Calculated properties

- slab of GaN with Si3N4-covered polar faces, Si atom (bonded to 1 H at 1.48 Å and 4 N at 1.79 to 2.08 Å; bonded to the added H; 1.3 Å into the amorphous Si3N4 from the interface at the N face (000-1) of GaN) at interstitial H (charge -1; 1.0 Å into the amorphous Si3N4 from the interface at the N face (000-1) of GaN) in a stack: r2SCAN ΔSCF on HSE06 geometries (remark: atoms' shifts narrowly missed their lab check; one small model of the interface; the frozen core made Si's shifts 12% too large in test molecules) core-level Si 2p binding-energy shift (relative to the mean line inside the amorphous Si3N4 without the defect) -0.42 eV
- nitrided SiO2 layer on the basal faces of 4H-SiC, Si atom (bonded to 1 H at 1.48 Å and 3 C at 1.87 to 1.88 Å; bonded to the added H; 0.8 Å into the 4H-SiC from the interface at the Si face (0001) of 4H-SiC) at interstitial H (charge -1; 0.7 Å into the amorphous SiO2 from the interface at the Si face (0001) of 4H-SiC) in a stack: r2SCAN ΔSCF on HSE06 geometries (remark: atoms' shifts narrowly missed their lab check; one small model of the interface; the frozen core made Si's shifts 12% too large in test molecules) core-level Si 2p binding-energy shift (relative to the mean line inside the 4H-SiC without the defect) -0.60 eV
- amorphous Al2O3 on amorphous SiO2, Si atom (bonded to 3 O at 1.64 Å and 1 Si at 2.50 Å; 1.3 Å from the defect's centre; 1.9 Å into the amorphous SiO2 from the interface) at an O vacancy (charge 0; 2.9 Å into the amorphous SiO2 from the interface) in a stack: HSE06 ΔSCF (remark: atoms' shifts narrowly missed their lab check; one small model of the interface; the frozen core made Si's shifts 12% too large in test molecules) core-level Si 2p binding-energy shift (relative to the mean line inside the amorphous SiO2 without the defect) -1.06 eV
- SiO2 on Si0.5Ge0.5(001) biaxially strained to the Si lattice constant, Si atom (bonded to 1 H at 1.48 Å, 2 O at 1.62 to 1.64 Å and 1 Si at 2.30 Å; bonded to the added H; at the interface) at interstitial H (charge -1; 1.0 Å into the amorphous SiO2 from the interface) in a stack: r2SCAN ΔSCF on HSE06 geometries (remark: atoms' shifts narrowly missed their lab check; one small model of the interface; the alloy is an ordered stand-in; includes a wider rearrangement of the stack; atoms move off their sites; the frozen core made Si's shifts 12% too large in test molecules) core-level Si 2p binding-energy shift (relative to the mean line inside the Si0.5Ge0.5 without the defect) 1.46 eV